WOF4 (I4) | r2SCAN+rVV10 and r2SCAN | strongest infrared line: 895 cm-1 | strongest infrared line's intensity: 1175 km/mol | total infrared intensity: 2432 km/mol | highest polar longitudinal frequency: 1032 cm-1
AsSeS (P21) | r2SCAN+rVV10 and r2SCAN | strongest infrared line: 304 cm-1 | strongest infrared line's intensity: 118 km/mol | total infrared intensity: 370 km/mol | highest polar longitudinal frequency: 370 cm-1
Sr5CaTe6 (C2/m) | r2SCAN+rVV10 and r2SCAN | strongest infrared line: 129 cm-1 | strongest infrared line's intensity: 539 km/mol | total infrared intensity: 2105 km/mol | highest polar longitudinal frequency: 184 cm-1
PrHo3S6 (P21/m) | DFT (r2SCAN) | strongest infrared line: 186 cm-1 | strongest infrared line's intensity: 1546 km/mol | total infrared intensity: 4930 km/mol | highest polar longitudinal frequency: 351 cm-1